compound	case	functional	remark	result
the gas-phase reaction Hf(NiPr2)4 → HfH(NiPr2)3 + iPrN=CMe2	-	ωB97M(2)//ωB97M-V	not checked against measurements	Δ‡H at 298 K (one step) 159.4 kJ mol⁻¹
Ni(iPr-amd)2 adsorbed on Al/Ni-terminated NiAl(110)	iPr-amd: N,N'-diisopropylacetamidinate	rev-vdW-DF2	-	shortest bond from adsorbate Ni to surface Ni 2.64 Å; closest Ni(ads)–Al(surf) contact 2.67 Å; closest N(ads)–Al(surf) contact 1.98 Å; longest intra-adsorbate C-C bond length 1.54 Å; r_max(Ni–N), adsorbate-internal bonds 2.20 Å; r_max(C–N), adsorbate-internal bonds 1.51 Å
H-covered Si(100)-(2×1) at 1 ML (one H per dimer atom)	reaction Si-H* + HfBr4 → Si-HfBr3* + HBr (ligand exchange on a hydrogen-ended surface), 1.18 nm² cell	transition-state theory on HSE06-D3(BJ)//r2SCAN+rVV10	not checked against measurements; the products lie above the transition state	log10 of the reaction rate per free site in s⁻¹ from the gas at 1 Torr and 100 °C -10.5; log10 of the reaction rate per free site in s⁻¹ from the gas at 1 Torr and 200 °C -8.0; log10 of the reaction rate per free site in s⁻¹ from the gas at 1 Torr and 300 °C -6.4; log10 of the reaction rate per free site in s⁻¹ from the gas at 1 Torr and 400 °C -5.2; log10 k_ads→TS (k in s⁻¹) at 100 °C -7.8; log10 k_ads→TS (k in s⁻¹) at 200 °C -3.3
amorphous Ga-Zn mixed oxide with a molar Ga-to-Zn ratio of 1:1	O atom (neighbours Ga at 1.83 Å (which has 4 O), Ga at 1.87 Å (3 O), Zn at 2.04 Å (4 O); 3.02 Å from the defect) at an O vacancy (charge +1; the missing O was bonded to 3 Ga; nearest metals Ga at 1.9 Å, Ga at 2.3 Å, Zn at 2.8 Å, Ga at 3.0 Å and Zn at 3.4 Å)	HSE06 on r2SCAN geometries	a learned potential made the glass; this form is never the stable one in HSE06	l = 0 component of the spin population in the atom's PAW augmentation sphere 0.010 electrons; l = 1 projected spin population in the atom's PAW augmentation sphere 0.048 electrons
monolayer SnTe in the SnS structure	at -2% biaxial strain, relaxed from a polar start	r2SCAN+rVV10	not checked against measurements	valence band maximum relative to the vacuum above (at 0.80 of the way from Γ to X) -3.883 eV; vacuum-aligned CBM at fractional position 0.83 along Γ→Y (top-side vacuum reference) -3.302 eV
dissociation of adsorbed MoF6 into adsorbed MoF5 and F on H-precovered Mo(321) (10.8 H atoms per nm²)	1.11 nm² cell	harmonic transition-state theory on optB88-vdW//rev-vdW-DF2	the same calculation in rev-vdW-DF2 missed its lab check on clean surfaces' barriers; an adsorbed state may be short-lived; a ligand has nearly left the adsorbed molecule; may be too fast, as any rise to the separated fragments isn't counted; further bonds break past the saddle	log10 of the forward rate constant in s⁻¹ at 200 °C 12.4; log10 of the forward rate constant in s⁻¹ at 300 °C 12.4; log10 of the forward rate constant in s⁻¹ at 400 °C 12.5
non-crystalline SiO2 with 4.1 surface OH groups per square nanometer	reaction O-H* + HfCp(OMe)3 → O-Hf(C5H5)(OMe)2* + MeOH (HfCp(OMe)3 = (cyclopentadienyl)trimethoxohafnium) at a full inhibitor layer of acetic acid (bound by AcOH + OH* → C2H3O2* + H2O; 3.4 per nm²), 1.45 nm² cell	optB88-vdW//r2SCAN+rVV10	not checked against measurements; one patch of a glass that a learned potential made; the slab has a lower form	transition-state energy relative to the separated reactants -0.50 eV; activation barrier relative to the adsorbed state 0.52 eV; ΔETS = ETS(with inhibitor) − ETS(without inhibitor), best site on each surface 0.77 eV; ΔEr for forming the adsorbed products from the non-interacting reactants -0.67 eV; ΔE_rxn (separated reactants → separated products) -0.37 eV
amorphous InGaZnO4 generated with a cooling rate of 3 K/ps	O atom (neighbours Ga at 1.88 Å (which has 4 O), Ga at 1.89 Å (4 O), In at 2.17 Å (5 O); H at 2.22 Å; 2.22 Å from the defect) at interstitial H (charge 0; as H on metal; nearest metals Zn at 1.8 Å, Ga at 2.1 Å, Ga at 2.4 Å, Ga at 2.6 Å and Ga at 3.3 Å)	LAK on r2SCAN geometries	a learned potential made the glass; the structure isn't a minimum in HSE06; this form is never the stable one in HSE06	l = 0 component of the spin population in the atom's PAW augmentation sphere 0.005 electrons; l = 1 projected spin population in the atom's PAW augmentation sphere 0.071 electrons
(111) face of bare copper	ordered monolayer of the phosphonic acid C10H6F17O3P (R-PO(OH)2 → RPO3* + H2, R = 1H,1H,2H,2H-perfluorodecyl)	optB88-vdW on rev-vdW-DF2 geometries	this kind of calculation missed its lab check	energetically most favorable coverage on a per-molecule basis (out of 2.6, 3.04 and 3.64) 3.64 molecules/nm²
surface reaction CH3CH(CH3)OH_ads → CH3CH(CH2)OH_ads + H_ads on Rh(111) with 9.9 × 10¹⁴ cm⁻² of preadsorbed CO	1.01 nm² cell	harmonic transition-state theory on rev-vdW-DF2	this method missed its lab check on clean surfaces' barriers; any barrier to entering the layer is left out; may be too fast, as any rise to the separated fragments isn't counted	log10 of the reactive sticking coefficient at 300 °C, neglecting site blocking by the layer -5.2
gas-phase silylation NiCp2 + SiH4 → Ni(SiH3)Cp + CpH	-	ωB97X-D3(BJ)	-	ΔS‡(298 K, 1 bar) from separated reactants on the triplet surface -123.1 J/(mol K); ΔZPVE from separated reactants to the transition state on the triplet PES -2.0 kJ mol⁻¹
F_i defect in amorphous Ga-Zn oxide, cation ratio Ga:Zn = 1:5	Fermi level at the conduction band minimum, against ½F2	HSE06 (relaxed in HSE06)	a learned potential made the glass; not checked against measurements	standard deviation of the defect formation energy across sites (q = -1) 0.25 eV
gas-phase silylation Nb((CH3)3CN)(N(CH3)2)3 + SiH4 → Nb((CH3)3CN)(N(CH3)2)2(SiH3) + HN(CH3)2	-	transition-state theory with Eckart tunneling on r2SCAN-D4//ωB97X-D3(BJ)	not checked against measurements	log₁₀[k∞(100 °C)/(cm³ molec⁻¹ s⁻¹)] -27.1; log₁₀[k∞(200 °C)/(cm³ molec⁻¹ s⁻¹)] -24.0; log₁₀[k∞(300 °C)/(cm³ molec⁻¹ s⁻¹)] -21.9; log₁₀[k∞(400 °C)/(cm³ molec⁻¹ s⁻¹)] -20.4
aqueous [Zn(C2H3O2)(H2O)5]⁺	octahedral, singlet, ligand bound by 1 carboxyl O; ligand, in any protonation state: acetate	ωB97M-V/SMD//B3LYP-D4 with no outer waters	-	IAO partial charge of Zn 1.56 e; intrinsic atomic orbital charge on the acetate ligand -0.78 e; average IAO charge per water ligand 0.04 e; highest IAO charge on any H atom 0.434 e
O vacancy near the interface of a HfO2 and SiO2 bilayer on Si(110), HfO2 outermost	2.2 Å into the amorphous SiO2 from interface 2, the first interface of SiO2 with HfO2, at a site bonded to 1 Hf + 1 Si	TASK	one site in one model; shallow levels aren't counted	equilibrium charge state for any Fermi level position in the Si gap 0.00 e
a free-standing (110) film of 5 cation layers cut from polar orthorhombic (Pmn21) HfO2	indexed on a 3.4 × 5.1 × 3.8 Å cell, at +1.5% biaxial strain, bare	r2SCAN on r2SCAN+rVV10 geometries	not checked against measurements	surface formation energy (mean of both faces, relative to the equally strained crystal) 1.49 J m-2; E − E_bulk(monoclinic P21/c, unstrained) 585.4 meV per cation; bulk energy change from the unstrained monoclinic (P21/c) phase to the parent crystal at the slab's strain 137.5 meV per cation; magnitude of the vacuum-level offset between the two faces 0.01 eV